Computed values

tetragonal BaTiO₃ (P4mm, No. 99) was studied in LAK, where its energy relative to the Amm2 phase equals 0.89 meV/atom.

BaSrZr2O6 (P4/mmm) was studied in revPBE (remark: doubtful: it includes the strain energy of another functional's geometry), where its energy relative to the Amm2 phase equals 0.10 meV/atom.